| formula | space group | case | functional | remark | result |
|---|---|---|---|---|---|
| cubic yttrium(III) oxide | - | point defect Sb_Y, Y site, CN = 6 (O), d_avg = 2.28 Å, M = 0 μB (q = 0), 1 μB (q = -1), metastable at q = 0 | HISS | one charge is never the lowest (negative U); one vibration describes it poorly; the host also self-traps holes; such values missed their lab check | emission FWHM at 0 K for hole capture in charge state -1 0.47 eV |
| alpha-Al2O3 | R-3c | Y on Al's site next to a vacancy of O, net spin 1 μB at charge -1 and 0 μB at charge -2 | DD-r2SCAN | the spin is unsure; a lower electronic state was found; such values missed their lab check | emission FWHM at 0 K for hole capture in charge state -2 0.70 eV |
| monoclinic hafnium dioxide | - | v_O-Mg_Hf, O site, CN = 4 (Hf), d_avg = 2.20 Å, M = 1 μB (q = -1), 0 μB (q = -2), metastable at q = -1 | HISS | the host also self-traps holes; such values missed their lab check | emission FWHM at 0 K for hole capture in charge state -2 0.50 eV |
| monoclinic gallia | - | v_O-N_O, at O sites with 4 Ga neighbors (average 2.01 Å) and 3 Ga neighbors (average 1.87 Å), spin moment 1 μB in the 0 charge state and 0 μB in the -1 charge state, with the 0 charge state in a metastable structure | HISS | one charge is never the lowest (negative U); such values missed their lab check | 0 K emission peak width (FWHM) for capture of a CBM electron by the 0 charge state 0.56 eV |
| rutile titania | - | point defect Tc_Ti, μ_tot(q = +2) = 1 μB, μ_tot(q = +1) = 2 μB | HISS | depends on the cell's size; such values missed their lab check | 0 K emission peak width (FWHM) for capture of a CBM electron by the +2 charge state 0.53 eV |
| beta-trisilicon tetranitride | - | Ti_Si-Mg_Si, μ_tot(q = -2) = 0 μB, μ_tot(q = -3) = 1 μB | r2SCAN meta-GGA | the pair isn't bound at some charges; such values missed their lab check | emission FWHM at 0 K for hole capture in charge state -3 0.56 eV |
| zinc-blende boron nitride | - | point defect Cr_B, μ_tot(q = +1) = 2 μB, μ_tot(q = 0) = 3 μB | HISS | such values missed their lab check | emission FWHM at 0 K for hole capture in charge state 0 0.58 eV |
| gallium(III) nitride | - | Mn_Ga-Ge_Ga, μ_tot(q = +2) = 3 μB, μ_tot(q = +1) = 4 μB | HSE06 hybrid DFT | the pair isn't bound at some charges; such values missed their lab check | 0 K emission peak width (FWHM) for capture of a CBM electron by the +2 charge state 0.49 eV |
| 4H-carborundum | - | Ti_Si-P_C, on the quasi-cubic site of C and the quasi-cubic site of Si, net spin 0 μB at charge +1 and 1 μB at charge 0 | HSE06 hybrid DFT | such values missed their lab check | emission FWHM at 0 K for hole capture in charge state 0 0.39 eV |
| hexagonal La2O3 | P-3m1 | Sb on La's site, net spin 1 μB at charge -1 and 0 μB at charge -2, in a metastable form at charge -1 | DD-r2SCAN | one charge is never the lowest (negative U); the host also self-traps holes; such values missed their lab check | emission FWHM at 0 K for hole capture in charge state -2 0.43 eV |
| indium(III) phosphide | - | point defect Cu_In, μ_tot(q = 0) = 2 μB, μ_tot(q = -1) = 1 μB | r2SCAN meta-GGA | such values missed their lab check | 0 K emission peak width (FWHM) for capture of a CBM electron by the 0 charge state 0.10 eV; emission FWHM at 0 K for hole capture in charge state -1 0.09 eV |
| α-quartz SiO2 | P3221 | F on O's site next to Mg on Si's site, net spin 1 μB at charge +2 and 0 μB at charge +1 | DD-r2SCAN | it has rearranged away from the named sites; such values missed their lab check | 0 K emission peak width (FWHM) for capture of a CBM electron by the +2 charge state 0.75 eV |
| HfZrO4 | Pc | F on O's site next to interstitial H, on the O site with 1 Hf + 2 Zr neighbours at a mean 2.11 Å, net spin 1 μB at charge +1 and 0 μB at charge 0, in a metastable form at charge 0 | HSE06 hybrid DFT | one charge is never the lowest (negative U); the host also self-traps holes; such values missed their lab check | emission FWHM at 0 K for hole capture in charge state 0 0.48 eV |
| elemental silicon | - | Cr_i-Zn_Si, μ_tot(q = 0) = 4 μB, μ_tot(q = -1) = 5 μB | r2SCAN meta-GGA | such values missed their lab check | emission FWHM at 0 K for hole capture in charge state -1 0.08 eV |
| monoclinic zirconium oxide | - | point defect C_O, oxygen site having 4 zirconium neighbours, mean distance 2.21 Å, excess of spin-up over spin-down worth 1 μB at charge -1 and 0 μB at charge -2 | DD-r2SCAN | one charge is never the lowest (negative U); such values missed their lab check | 0 K emission peak width (FWHM) for capture of a CBM electron by the -1 charge state 0.53 eV |
| aluminium nitride | - | v_N-Ca_Al, μ_tot(q = -1) = 1 μB, μ_tot(q = -2) = 0 μB | DD-r2SCAN | a lower electronic state was found; such values missed their lab check | emission FWHM at 0 K for hole capture in charge state -2 0.49 eV |
| gallium(III) phosphide | - | point defect Hg_Ga, μ_tot(q = 0) = 1 μB, μ_tot(q = -1) = 0 μB | DD-r2SCAN | depends on the cell's size; such values missed their lab check | 0 K emission peak width (FWHM) for capture of a CBM electron by the 0 charge state 0.11 eV; emission FWHM at 0 K for hole capture in charge state -1 0.09 eV |
| bixbyite In2O3 | Ia-3 | Ag on In's site, on the In site with 6 O neighbours at a mean 2.19 Å, net spin 1 μB at charge +1 and 0 μB at charge 0, in a metastable form at charge +1 | HSE06 hybrid DFT | such values missed their lab check | 0 K emission peak width (FWHM) for capture of a CBM electron by the +1 charge state 0.46 eV |
| gallium(III) arsenide | - | point defect Mo_Ga, μ_tot(q = +1) = 2 μB, μ_tot(q = 0) = 1 μB | r2SCAN meta-GGA | the spin is unsure; such values missed their lab check | 0 K emission peak width (FWHM) for capture of a CBM electron by the +1 charge state 0.09 eV; emission FWHM at 0 K for hole capture in charge state 0 0.09 eV |